Calculated properties

Within HSE06 on r2SCAN geometries, an In atom (neighbours O at 2.03, 2.08, 2.11 and 2.21 Å; nearest metal Ga at 2.95 Å; 2.33 Å from the defect) at an O vacancy (charge +1; the missing O was bonded to 1 In and 2 Ga; nearest metals Ga at 2.2 Å, In at 2.3 Å, Ga at 2.9 Å, In at 2.9 Å and Zn at 3.6 Å) in amorphous InGaZnO4 (remark: not checked against measurements; a learned potential made the glass; this method's Ga and In couplings were 30 to 70% too small in two measured radicals; the isotropic part lacks core polarization; this form is never the stable one in HSE06) is found to have a ¹¹⁵In isotropic hyperfine coupling constant of 1878 MHz, a smallest-magnitude principal value of the ¹¹⁵In hyperfine tensor of 1804 MHz, an intermediate-magnitude principal value of the ¹¹⁵In hyperfine tensor of 1816 MHz and a largest-magnitude principal value of the ¹¹⁵In hyperfine tensor of 2012 MHz.